Computed values

At the WC level, orthorhombic Nb2W2CN2 in No. 44 shows a calculated VBM–CBM gap of 0.00 eV. According to DFT (r2SCAN), trigonal HgZn2SeTe2 in No. 156 (remark: doubtful: the gap is so narrow that the bands may be inverted) has a directionally averaged hole effective mass (harmonic mean) of 0.117 m_e. According to SOGGA, hexagonal HfN (hafnium nitride) in No. 189 (+3% biaxial strain parallel to (0001), zero out-of-plane strain) has a density of states within about 0.2 eV of the Fermi energy of 0.656 states/eV per atom, a strain-induced change in total energy of 36.73 meV per atom and a mean biaxial stress (tension positive) of 15.10 GPa. According to TM, Mn3Pb in Pm-3m (remark: not the ground state) has a formation energy per atom of 0.38 eV atom⁻¹.